orthorhombic Cu-Au-Zn compound Cu<sub>6</sub>Au<sub>5</sub>Zn (Immm) by r2SCAN meta-GGA -> reflectance (λ = 450 nm) 52 %, reflectance (λ = 550 nm) 64 %, reflectance (λ = 633 nm) 78 %, reflectance (λ = 650 nm) 81 %
tetragonal lanthanum praseodymium chromium oxide (LaPrCr<sub>2</sub>O<sub>8</sub>) (I-4m2) by r2SCAN+U -> E<sub>form</sub> -2.75 eV atom⁻¹
IrHCl6 (C2/m, no. 12) by r2SCAN+rVV10 -> free-carrier plasma frequency 0.45 eV, rms band velocity at the Fermi level 0.65 ×10⁵ m/s, interconnect figure of merit ρλ 161 ×10⁻¹⁶ Ω m², lowest plasma frequency ω<sub>p</sub> 0.33 eV, largest principal plasma frequency 0.51 eV, figure of merit ρλ along the optimal transport axis 128 ×10⁻¹⁶ Ω m²
orthorhombic Mg-Zn-Ga compound MgZn<sub>2</sub>Ga<sub>7</sub> (Cmmm) by r2SCAN meta-GGA -> mean net atomic charge of Mg from Bader analysis 1.55 e, mean net atomic charge of Zn from Bader analysis 0.09 e, mean net atomic charge of Ga from Bader analysis -0.25 e
hexagonal Hf-Rh-Ir-Al compound Hf<sub>3</sub>RhIr<sub>2</sub>Al<sub>3</sub> (P-62m) by r2SCAN meta-GGA -> avg. Bader vol. (Hf) 13.4 Å3, avg. Bader vol. (Rh) 29.3 Å3, avg. Bader vol. (Ir) 28.9 Å3, avg. Bader vol. (Al) 8.3 Å3
monoclinic EuO(OH) (europium oxyhydroxide) (P2<sub>1</sub>/m) by r2SCAN meta-GGA -> cell volume per atom 11.8 Å^3/atom
tetragonal silver palladium sulfide (AgPd<sub>3</sub>S<sub>4</sub>) (P4<sub>2</sub>/m) by r2SCAN meta-GGA -> real permittivity ε′ at 633 nm 11, imaginary part of the dielectric function at 633 nm 13
tetragonal ordered SrMg<sub>0.5</sub>Zn<sub>0.5</sub> (P4/mmm) by r2SCAN meta-GGA -> mean net atomic charge of Sr from Bader analysis 1.18 e, mean net atomic charge of Mg from Bader analysis -0.94 e, mean net atomic charge of Zn from Bader analysis -1.41 e
tetragonal gallium vanadium oxide (GaV<sub>2</sub>O<sub>6</sub>) (P4<sub>2</sub>nm) by HSE06 hybrid DFT -> calculated band gap 2.36 eV
trigonal lanthanum magnesium gallium germanide (LaMgGaGe<sub>2</sub>) (P3m1) by r2SCAN meta-GGA -> modulus of the magnesium nuclear quadrupole coupling e²Qq/h 1.58 MHz, highest-frequency Mg NQR line 0.473 MHz, electric field gradient V<sub>zz</sub> at Ga -2.62 ×10²¹ V/m², η of the EFG at Ga 0.00, modulus of the gallium nuclear quadrupole coupling e²Qq/h 10.8 MHz, highest-frequency Ga NQR line 5.42 MHz
orthorhombic Hf-Pd-Pt compound Hf<sub>2</sub>PdPt<sub>5</sub> (Pbam) by r2SCAN meta-GGA -> bulk resistivity times mean free path along the axis where the product is largest 75.0 ×10⁻¹⁶ Ω m²
orthorhombic NiTaO(PO<sub>4</sub>)<sub>2</sub> (Pnma) by r2SCAN+U -> largest on-site spin moment (sphere-integrated) 1.81 μ_B, splitting between spin-up and spin-down bands averaged over the top 1 eV of filled states 0.008 eV, average spin splitting within 1 eV above the conduction band minimum 0.00 eV, energy of the lowest competing magnetic order relative to the lowest altermagnetic order 0.5 meV per magnetic atom
tetragonal barium magnesium chromium oxide (BaMg<sub>30</sub>CrO<sub>32</sub>) (P4/mmm) by r2SCAN+U -> net magnetization 0.074 T
monoclinic Cu<sub>2</sub>In<sub>2</sub>TeS<sub>3</sub> (C2) by r2SCAN meta-GGA -> average electron effective mass 0.09 m_0
YMnSi2 (P21/m) by r2SCAN meta-GGA -> largest on-site spin moment (sphere-integrated) 2.67 μ_B
monoclinic K<sub>5</sub>H<sub>3</sub>F<sub>2</sub> (C2/m) by r2SCAN meta-GGA -> per-atom electron population of the occupied K(3p) states 6.0, centre of gravity of the occupied K 3p states with respect to the top of the valence band -12.78 eV, per-atom electron population of the occupied H(1s) states 1.6, centre of gravity of the occupied H 1s states with respect to the top of the valence band -0.35 eV, per-atom electron population of the occupied F(2p) states 5.8, centre of gravity of the occupied F 2p states with respect to the top of the valence band -3.24 eV
orthorhombic Hf-Ru-Rh compound Hf<sub>6</sub>RuRh<sub>5</sub> (Cmmm), 99Ru Mössbauer spectroscopy by r2SCAN meta-GGA -> Ru isomer shift δ (vs. Ru metal) 0.01 mm/s, eQV_zz(Ru) -0.11 mm/s, electric field gradient V<sub>zz</sub> at Ru -1.44 ×10²¹ V/m², η of the EFG at Ru 0.31
monoclinic C<sub>17</sub>H<sub>13</sub>ClO<sub>2</sub> (P2<sub>1</sub>) by r2SCAN+rVV10 -> per-atom electron population of the occupied C(2p) states 2.8, centre of gravity of the occupied C 2p states with respect to the top of the valence band -4.70 eV, per-atom electron population of the occupied H(1s) states 0.7, centre of gravity of the occupied H 1s states with respect to the top of the valence band -5.66 eV, per-atom electron population of the occupied O(2p) states 4.4, centre of gravity of the occupied O 2p states with respect to the top of the valence band -3.84 eV
Au2GaBr6 (C2/c) by r2SCAN+rVV10 -> density of states at the Fermi level 0.21 per eV per atom
orthorhombic Ca-Ag-Au-Al compound CaAgAuAl<sub>2</sub> (Imm2) by r2SCAN meta-GGA -> electric field gradient V<sub>zz</sub> at Ca 2.03 ×10²¹ V/m², η of the EFG at Ca 0.09, modulus of the calcium nuclear quadrupole coupling e²Qq/h 2.00 MHz, highest-frequency Ca NQR line 0.428 MHz, electric field gradient V<sub>zz</sub> at Ag 3.80 ×10²¹ V/m², η of the EFG at Ag 0.28
triclinic Sr<sub>4</sub>(BO<sub>3</sub>)<sub>2</sub>(O<sub>2</sub>) (P-1) by HSE06 hybrid DFT -> calculated band gap 4.88 eV
SnIrS3 (P21/m) by r2SCAN+rVV10 -> avg. Bader vol. (Sn) 18.6 Å3, avg. Bader vol. (Ir) 15.8 Å3, avg. Bader vol. (S) 22.1 Å3
Fr3O4At (Imm2) by r2SCAN+rVV10 shifted to the HSE06 gap -> threshold energy for direct absorption of 1 per micrometer 3.17 eV, calculated E<sub>onset</sub> − E<sub>g</sub> 0.16 eV, threshold energy for direct absorption of 10 per micrometer 4.06 eV, direct absorption coefficient at 589 nm 0.00 per μm, maximum theoretical PV efficiency for a 0.5-micrometer-thick absorber (direct absorption only) 3.0 %
orthorhombic BiSbS<sub>3</sub> (Pnma) by r2SCAN+rVV10 -> DOS effective mass m<sub>d</sub>* of the conduction band 0.89 m_0, N<sub>C</sub> (300 K) 2.1e+19 cm⁻³, energy separation between the two lowest conduction bands 0.00 eV, m<sub>h</sub> 2.1 m_0, hole DOS effective mass 4.8 m_0, effective DOS N<sub>v</sub> (T = 300 K) 2.6e+20 cm⁻³